Calculations on Ge₃N₈Si₃ (P6̄, No. 174) (under biaxial strain of +1.5% in the (0001) plane) with PET-OMAD-S (machine-learned potential) yield an E_strain of 7.020 meV per atom and a mean in-plane stress (negative in compression) of 6.538 GPa. Calculations on Ta3NbO10 (Pm) (-2.4% biaxial strain in the (010) plane) with SevenNet-l3i5 (machine-learned potential) yield an E_strain of 29.19 meV per atom and a mean in-plane stress (negative in compression) of -13.69 GPa. With CHGNet 0.3.0 (machine-learned potential), we obtain for As₂Ba₂LiNa (P6̄2m, No. 189) (under biaxial strain of -1.5% in the (101̄0) plane) an E_strain of 0.914 meV per atom and a mean in-plane stress (negative in compression) of -0.330 GPa. With rev-vdW-DF2, we obtain for α-germanium monoselenide (under biaxial strain of -1.6% in the (100) plane) an E_strain of 4.115 meV per atom and a mean in-plane stress (negative in compression) of -1.743 GPa.